Calculated properties

compound & symmetry & case & theory & calculated Eg^dir − Eg [eV] & DOS effective mass of electrons in the n region [m₀] \\
\hline
Mg₂PtO₄ & #74 & plane: (1 0 0), donors: 5, acceptors: 5, bias: 0.3, permittivity: 2 & HSE06 with spin-orbit coupling & 0.00 & 1.16 \\